{"formula": "Pd2NiTi3Ge3", "sg": "Amm2, #38", "xc": "r2SCAN meta-GGA", "electronic DOS in a window of about ±0.2 eV centered on the Fermi energy [states/eV per atom]": 0.491}
{"formula": "RhGe2", "sg": "Pnnm", "xc": "WC", "electronic DOS in a window of about ±0.2 eV centered on the Fermi energy [states/eV per atom]": 0.374}
{"formula": "CrNb3C4", "sg": "Pm-3m, #221", "case": "(001) in-plane biaxial strain of +2%", "xc": "r2SCAN meta-GGA", "electronic DOS in a window of about ±0.2 eV centered on the Fermi energy [states/eV per atom]": 0.316, "spin polarization ratio near the Fermi energy [%]": 1.68, "largest local magnetic moment (spin contribution) [μB]": 2.418, "strain energy E_s [meV atom⁻¹]": 18.24, "average in-plane stress (tensile positive) [GPa]": 12.80}
{"formula": "Mn2B", "sg": "I4/mcm, #140", "case": "P = 8 GPa", "xc": "optB88-vdW", "electronic DOS in a window of about ±0.2 eV centered on the Fermi energy [states/eV per atom]": 0.784}